Computed values

## thermal ALD of ZrSi2 on Si-terminated ZrSi2(021) (axes c < a < b) from ZrCp2Cl2, then SiCl4, then H2, doses: 10 Pa for 2 s then 100 Pa for 10 s then 100 Pa for 10 s, with 5 s purges
a mean-field microkinetic model on optB88-vdW//rev-vdW-DF2 (worse than guessing on published processes) results
remark: this model missed its lab check; the model has no sink for the precursor's carbon, so any that stays limits growth; no growth of ZrSi2, with solid C favoured; that may be false, as this functional puts deposition too far uphill
net Si growth per cycle (200 °C): 0.00 atoms/nm²
net Zr growth per cycle (200 °C): 0.00 atoms/nm²
net Si growth per cycle (300 °C): -0.0050 atoms/nm²
net Zr growth per cycle (300 °C): 0.00 atoms/nm²

## thermal ALD of TiSi2 on Si/Ti-terminated C54-TiSi2(131) (axes a < b < c) from Ti(CH3)Cl3, then SiHCl3, then H2, doses: 10 Pa for 2 s then 100 Pa for 10 s then 100 Pa for 10 s, with 5 s purges
a mean-field microkinetic model on r2SCAN+rVV10//rev-vdW-DF2 (worse than guessing on published processes) results
remark: this model missed its lab check; growth from the precursor alone may be false; the model has no sink for the precursor's carbon, so any that stays limits growth; some by-products' volatility is assumed; saturation is unsure, as dense layers rebuild the surface; no growth of TiSi2, with solid C favoured; that may be false, as this functional puts deposition too far uphill
net Si growth per cycle (100 °C): 0.00 atoms/nm²
net Ti growth per cycle (100 °C): 0.00 atoms/nm²